DFT results

At the GGA-PBEsol level, ordered Sr₀.₅Ca₀.₅AuP (space group P3̄m1) shows a ΔHf of -0.9 eV per atom. At the DFT-LDA level, TaVMoCu (space group F4̄3m) shows a ΔHf of 0.1 eV per atom. According to WC, AlZr₂Ti (space group P4/mmm) has a ΔHf of -0.2 eV per atom. At the RPA@PBEsol level, ZrCoCuZn (space group F4̄3m) (remark: doubtful: it includes the strain energy of another functional's geometry) shows a ΔHf of -0.2 eV per atom.